Computed values

crystal	symmetry	theory	density ρ [g/cc]	E_compound − E_competing phases [meV per atom]	total density of states (TDOS) at EF [per eV per atom]
Dy2Rh12As7	P-3	r2SCAN	10.50	9	0.66